Simulation summary

(1 0 1) Ga3 Mg4 Pd1 surface (Pmm2) | r2SCAN | γ_surf: 0.81 J/m²